First-principles data

| Formula | Symmetry | Case | Method | Remark | Result |
|---|---|---|---|---|---|
| hR24-WB3 | - | substitutional vanadium on the tungsten site, x_V = 25% | TPSS | - | density of states within about 0.4 eV of the Fermi level 0.112 states/eV per atom |
| NaBi2 | Fd-3m | substitutional germanium on the bismuth site (Ge_Bi), 1 of 16 replaced | LDA | doubtful | density of states within about 0.4 eV of the Fermi level 0.271 states/eV per atom |
| CaPt4Ge2 | P42/mnm | - | HSE06 | - | density of states within about 0.4 eV of the Fermi level 0.343 states/eV per atom |
| NbW4S5Se5 | Cm | - | rVV10 | - | density of states within about 0.4 eV of the Fermi level 0.276 states/eV per atom |
| RhPtPd6 | P4/mmm | substitutional silver on the palladium site (Ag_Pd) (next to 8 Pd, 2 Pt and 2 Rh), 1 of 24 replaced | HSE06 | - | density of states within about 0.4 eV of the Fermi level 1.064 states/eV per atom |
| YPt2Al3 | P-3m1 | - | HISS | doubtful | density of states within about 0.4 eV of the Fermi level 0.289 states/eV per atom |
| ScCoCuSn | F-43m | neutral Co-on-Sc antisite, 32-atom cell | HSE06 | - | density of states within about 0.4 eV of the Fermi level 0.307 states/eV per atom; spin polarisation near the Fermi level -26.79 %; net spin moment of the cell 16.05 μB; largest spin moment on one atom 2.100 μB |
| Ca2CuZn4Ge3 | P-4m2 | neutral copper self-interstitial (Cu_i), supercell of 30 atoms | HSE06 | - | density of states within about 0.4 eV of the Fermi level 0.197 states/eV per atom |
| A15 Ta3Au | Pm-3n | - | PBEsol | - | density of states within about 0.4 eV of the Fermi level 1.104 states/eV per atom |
| Ba3AlO5 | I4/mcm | Rb substituting for Ba (10-fold site), 1 in 24 | HSE06 | - | density of states within about 0.4 eV of the Fermi level 0.607 states/eV per atom |
| NbVP | P31m | substitutional tungsten on the vanadium site (W_V), 1 of 9 replaced | AM05 | - | density of states within about 0.4 eV of the Fermi level 0.567 states/eV per atom |
| La6PtSe3S2 | P-1 | neutral lanthanum monovacancy (V_La) (next to 2 Pt, 1 S and 3 Se), supercell of 36 atoms | r2SCAN+D3(BJ)-ATM | - | density of states within about 0.4 eV of the Fermi level 0.589 states/eV per atom |